Calculated properties

compound; space group; case; theory; remark; result
slab model of the orthorhombic Pbcn HfO2 (100) surface (free-standing, 6 cation layers); -; indexed on a 4.9 × 5.7 × 5.2 Å cell, with 2 H2O taken up on each face per 30 Å² cell; r2SCAN+rVV10; not checked against measurements; "mean QTAIM charge of the cations in cation plane 1 from the surface (top and bottom averaged) 2.68 e; mean QTAIM charge of the cations in cation plane 2 from the surface (top and bottom averaged) 2.66 e; mean QTAIM charge of the cations in cation plane 3 from the surface (top and bottom averaged) 2.66 e"
a 3-atom Bi cluster on Si(111), with one H on each top Si atom; -; lowest form found, unreacted with the surface; DFT-PBEsol; the same calculation in r2SCAN+rVV10 missed its lab check; cohesive energy per atom of the adsorbed cluster, including its bonding to the surface, vs. free atoms (positive = bound) 1.93 eV
isolated neutral Cu–Ga atom pair; -; lowest electronic state found, the interaction energy over the bare nuclei's repulsion; scalar-relativistic r2SCAN; not checked against measurements; "screening function Φ(R = 1.2 Å) 0.00325; screening function Φ(R = 1.3 Å) 0.00213; screening function Φ(R = 1.4 Å) 0.00136; screening function Φ(R = 1.5 Å) 0.000807; screening function Φ(R = 1.6 Å) 0.000416; screening function Φ(R = 1.8 Å) -5.87e-05"
amorphous mixed oxide of indium, gallium and zinc in the atomic proportions 3:2:1; -; "H atom (neighbours Ga at 1.60 Å (which has 3 O); nearest O at 2.81 and 2.89 Å) at an O vacancy holding one H (charge +1; as H on metal; the missing O was bonded to 2 In, 1 Ga and 1 Zn; nearest metals Ga at 1.9 Å, Zn at 2.5 Å, In at 2.7 Å, In at 3.1 Å and In at 3.6 Å)"; DFT-r2SCAN; "such values missed their lab check, which had only other elements; a learned potential made the glass"; "C_Q (e²qQ/h) of ²H 0.066 MHz; electric field gradient asymmetry parameter 0.08"
Mg2Ni3Si; R-3m, No. 166; r2SCAN structure; DFT-PBEsol; -; "a-axis ρ₀λ figure of merit in the constant-mean-free-path approximation 29.1 ×10⁻¹⁶ Ω m²; ρλ along the c axis at constant λ 9.09 ×10⁻¹⁶ Ω m²; ρλ (constant λ, from direction-averaged σ) 16.8 ×10⁻¹⁶ Ω m²"
rutile GeO2; P42/mnm; Mg on Ge's site; r2SCAN with HSE06 band edges + a polaron self-interaction correction; -; "zero-phonon line for electron capture in charge state -1 2.43 eV; Franck-Condon shift d_FC for capture of an electron by a center of charge -1 1.15 eV; mean phonon energy E_ph for capture of an electron by the -1 charge state 65 meV; lower-bound estimate of the Huang–Rhys parameter S for electron trapping in charge state -1 17.8; classical activation energy for non-radiative electron capture by a centre of charge -1 0.36 eV; free-to-bound emission linewidth at room temperature (electron capture in charge state -1) 0.70 eV"
SiO adsorbed on Si-terminated C54-TiSi2(111); -; -; rev-vdW-DF2; -; "change in zero-point energy upon adsorption 0.04 eV; q_ads (Bader) -0.92 e; adsorbate-induced work function change, one adsorbate per 1.36 nm² 0.04 eV; maximum harmonic vibrational wavenumber of the adsorbate 596 cm⁻¹"
Ti (single atom) / free-standing 1L h-BN with tetravacancy (1 N + 3 adjacent atoms missing); -; where it lands, in a periodic sheet of 68 atoms; r2SCAN+rVV10; -; "energy of the highest occupied state referenced to the atom-side vacuum level -5.86 eV; energy of the lowest unoccupied state referenced to the atom-side vacuum level -4.94 eV"
isolated neutral Y–Ta atom pair; -; lowest electronic state found, relative to the separate atoms; scalar-relativistic LDA; not checked against measurements; "E_int at R = 0.35 Å 9592.3 eV; E_int at R = 0.4 Å 6574.8 eV; E_int at R = 0.45 Å 4627.9 eV; E_int at R = 0.5 Å 3282.8 eV; E_int at R = 0.6 Å 1712.9 eV; E_int at R = 0.7 Å 968.5 eV"
bare Cu(111); -; "surface Cu atom (bonded to 9 Cu, and to O of the adsorbate; 0.1 Å above the adsorbate-free surface's top heavy atom; one of 4 alike) beside intact adsorbed O3, coverage 1.14 per nm²"; PBEsol ΔSCF on r2SCAN+rVV10 geometries; at best metastable, as a reacted form is lower; "Cu 2p3/2 binding energy (referenced to the Fermi level, calibrated to one measured line) 932.41 eV; XPS chemical shift of Cu 2p3/2 from the substrate component -0.41 eV"
the aqueous cleavage of the Si-Cl bond of SiCl3-Cl by water; -; 3 further explicit waters, in pure water, associative path; ωB97M-V/SMD//B3LYP-D4; this method missed its lab check; "electronic energy of the reactant complex relative to the isolated reactants -13.8 kJ mol⁻¹; E_el(TS1, Si-O formation) − E_el(separated reactants) 0.4 kJ mol⁻¹; electronic energy change from the separated reactants to the first intermediate (adduct) -30.5 kJ mol⁻¹; electronic energy change from the isolated reactants to transition state 2 (hydrogen transfer) -22.2 kJ mol⁻¹; electronic energy change on forming the second intermediate (an adduct) from the isolated reactants -45.3 kJ mol⁻¹; ΔE(TS3, Si–Cl cleavage) relative to isolated reactants -45.1 kJ mol⁻¹"
reaction AlH2(Me-amd)* → AlH(Me-amd)* + H* on Ir(111); -; Me-amd: N,N'-dimethylacetamidinate; rev-vdW-DF2; "this method puts whole depositions too far uphill; a bond is so stretched that an adsorbate may be little more than its pieces"; reaction energy with each species adsorbed separately -0.01 eV
bare TiN(100); -; full inhibitor layer of N,N-dimethylaniline (bound by PhNMe2 → C8H10N* + ½ H2), 1.78 nm² cell, 2.2 molecules per nm²; optB88-vdW//r2SCAN+rVV10; "r2SCAN+rVV10 missed its lab check on layers' densities and losses; its electronic state is in doubt"; "average reaction energy per molecule -0.85 eV; re-adsorption reaction energy of the least strongly bound molecule -1.14 eV"
(10-10)-oriented 180° domain wall in Al0.667Mg0.167Si0.167N with the wurtzite structure; -; the zigzag inversion boundary IDB*, one random arrangement of 216 sites; LDA on r2SCAN+rVV10 geometries; not checked against measurements; "γ_DW 230 mJ/m²; mean ΔE_DW,mig (flat wall, single step) 571 mJ/m²"
gaseous SiCl3(NH3); -; name: amminetrichlorosilicon; binary-encounter-Bethe (BEB) theory on Hartree-Fock orbitals with an ωB97M-V threshold; not checked against measurements; "total ionization cross section at an incident electron energy of 50 eV 14.7 Å²; total ionization cross section at an incident electron energy of 70 eV 15.4 Å²; total ionization cross section at an incident electron energy of 100 eV 14.7 Å²; total ionization cross section at an incident electron energy of 200 eV 11.4 Å²; total ionization cross section at an incident electron energy of 500 eV 6.53 Å²; total ionization cross section at an incident electron energy of 1000 eV 3.92 Å²"
elemental ruthenium; P63/mmc, No. 194; Ru-site Re at the energy barrier top for 1/3[-12-10] shear on (10-10); DFT-r2SCAN; "not checked against measurements; the reference site may not be converged"; "segregation energy at the site closest to the fault plane (negative = bound) -0.008 eV; minimum segregation energy among sites near the fault, negative if attractive -0.080 eV"
gas-phase reaction Al(C2H5)2(acac) → Al(CH3C(O)CHC(CH2)O)(C2H5) + C2H6; -; acac: acetylacetonate; RPBE//PBE0-D3(BJ); not checked against measurements; 298 K enthalpy of reaction 64.6 kJ mol⁻¹
gaseous WSF2⁺; -; doublet, cation of: difluorosulfidotungsten; ωB97X-D3(BJ); -; "interatomic distance d(W-S) 2.050 Å; r(W-F) (center to ligand) 1.804 Å; θ_F-W-F 133 °; angle subtended at W by F and S 111 °"
gas-phase reaction HF + SiH3OSiOSiH3 → SiHF(OSiH3)2; -; "second reactant: a molecular model of a twofold Si, which is a silylene; surface modeled: silica"; transition-state theory with Eckart tunneling on ωB97M-V//ωB97X-D3(BJ); not checked against measurements; "log₁₀ of the rate coefficient in cm³ molecule⁻¹ s⁻¹ at 100 °C in the high-pressure limit -21.7; log₁₀ of the rate coefficient in cm³ molecule⁻¹ s⁻¹ at 200 °C in the high-pressure limit -19.9; log₁₀ of the rate coefficient in cm³ molecule⁻¹ s⁻¹ at 300 °C in the high-pressure limit -18.7; log₁₀ of the rate coefficient in cm³ molecule⁻¹ s⁻¹ at 400 °C in the high-pressure limit -17.8"
HBr-modified wurtzite ZnO(10-10) (4.5 molecules/nm² adsorbed on the clean surface); -; removal of one surface atom as ZnBr2(g), 1.34 nm² cell; r2SCAN+rVV10; "not checked against measurements; an upper bound"; removal energy at the easiest site found, with any ligands taken from the surface 3.63 eV
amorphous SiO2 with 4.1 OH per nm²; -; "surface O atom (bonded to Si, and to Si of the adsorbate; 0.4 Å below the adsorbate-free surface's top heavy atom) beside the adsorbed product of the step O-SiH(NMe2)2* + H2O → O-SiH(NMe2)(OH)* + HNMe2 (earlier: SiH(NMe2)3 binds at O-H and loses NMe2 as HNMe2), coverage 0.69 per nm²"; HSE06 ΔSCF on r2SCAN+rVV10 geometries; "its lab check passed, but had no case like this; one small patch, and a learned potential made the glass; the surface is metastable, as it has a lower form; the product may have lower forms"; "O 1s XPS peak position on a binding-energy scale zeroed at the adsorbate-free surface's vacuum level and calibrated with one measured line 537.89 eV; XPS chemical shift of O 1s from the substrate component -0.28 eV"
Al,F-codoped polar orthorhombic HfO2 (Pca2₁) with Al on 12.5% of cation sites and F on 6.25% of anion sites; -; stress-free, one quasi-random Hf28Al4O60F4 cell; HSE06 on r2SCAN+rVV10 geometries; "not checked against measurements; a more distorted form of the stress-free polar phase is lower"; calculated band gap E_g (counting any defect levels) 6.12 eV
tungsten diarsenide; C2/m, No. 12; r2SCAN structure, axes b < c < a; r2SCAN + spin-orbit coupling + Boltzmann transport with a constant mean free path; not checked against measurements; "orbital magnetoresistance with the field perpendicular to the current (three-axis average, field × mean free path = 100 T nm) 1.3 %; orbital magnetoresistance with the field perpendicular to the current (three-axis average, field × mean free path = 1000 T nm) 47 %; orbital Δρ/ρ (B ∥ I, three-axis average, Bℓ = 100 T nm) 0.68 %; orbital Δρ/ρ (B ∥ I, three-axis average, Bℓ = 1000 T nm) 21 %"
MoO2Cl2 + NH3 → MoO(NH2)(OH)Cl2 (addition, gas phase); -; -; CCSD(T)//ωB97X-D3(BJ); "not checked against measurements; its basis overbinds saddles with such heavy atoms, so the barrier is probably too low"; ΔH‡ (298 K, singlet path, vs. separated reactants) 104.6 kJ mol⁻¹
the reaction CH3O* → HCHO* + H* on Rh(111); -; -; r2SCAN+rVV10//rev-vdW-DF2; "not checked against measurements; the slab's lower magnetic state isn't used"; reaction energy with each species adsorbed separately -0.21 eV
interstitial O in non-crystalline Ga-Zn oxide of metal ratio Ga:Zn = 5:1; -; at a site where it rests at charge 0 as a peroxide ion, with O bonded to Zn at 2.05 Å, Ga at 2.11 Å, Ga at 2.34 Å, and O bonded to Ga at 1.83 Å; DD-PBE0; "a learned potential made the glass; not checked against measurements, and a related check on crystals missed; one site in one model"; "(2−/0) level's depth below the conduction band minimum 2.15 eV; (2−/0) level relative to the valence band maximum 2.66 eV"
H_i in a-In-Ga-Zn-O (In:Ga:Zn = 1:1:2); -; mean over sites; DFT-HSE06; "a learned potential made the glass; probably too shallow; leaves out levels buried in the valence band, so may be too shallow"; filled Kohn-Sham level of H relative to the conduction band minimum, charge -1 -1.99 eV
Si-N cleavage in SiH(NH2)2-NHSiH3 (cluster model of H-rich nitride or polysilazane, etchant: HF2⁻, solvent: water); -; 3 further explicit waters, etchant at 1 mol/L, an alternative to the lowest path found, associative path; r2SCAN-D4/SMD//B3LYP-D4; "this method missed its lab check; ωB97M-V's Si-N barriers are far below those from measured etch rates"; overall free-energy barrier ΔG‡ (25 °C, largest climb from the reactants or any earlier minimum) 79.8 kJ mol⁻¹
amorphous Al2O3 with 7.2 OH per 100 Å² of surface; -; reaction imidazole → N2C3H3* + H* (by N-H scission), 1.11 nm² cell; r2SCAN+rVV10; "one patch of a glass that a learned potential made; the product is barely a minimum; the slab has a lower form"; "length of the new H-O bond in the product 1.01 Å; length of the new N-Al bond in the product 2.11 Å"
gas-phase silyl group transfer between MoCl4 and SiH4 producing Mo(SiH3)Cl3 and HCl; -; -; transition-state theory with Eckart tunneling on ωB97M-V//ωB97X-D3(BJ); not checked against measurements; "log₁₀ of the rate coefficient in cm³ molecule⁻¹ s⁻¹ at 100 °C in the high-pressure limit -32.1; log₁₀ of the rate coefficient in cm³ molecule⁻¹ s⁻¹ at 200 °C in the high-pressure limit -27.9; log₁₀ of the rate coefficient in cm³ molecule⁻¹ s⁻¹ at 300 °C in the high-pressure limit -25.1; log₁₀ of the rate coefficient in cm³ molecule⁻¹ s⁻¹ at 400 °C in the high-pressure limit -23.1"
4H-carborundum; P63mc, No. 186; (V_C–Ga_Si) defect complex, on the hexagonal site of Si and the quasi-cubic site of C, net spin 0 μB at charge +1 and 1 μB at charge 0; DD-r2SCAN; such barriers missed their lab check, and real ones can be far lower; "Marcus activation energy for electron capture by the defect in charge state +1 0.35 eV; classical hole capture barrier at charge 0 from the configuration coordinate diagram 1.68 eV; Marcus activation energy for hole capture by the defect in charge state 0 1.42 eV"
gas-phase reaction AlH2(CF3) → AlH + CHF3; -; -; PBE0-D3(BJ); not checked against measurements; "molar enthalpy of reaction, Δ_rH_m, at 298 K 93.2 kJ mol⁻¹; reaction entropy at 298 K and 1 bar 112 J/(mol K)"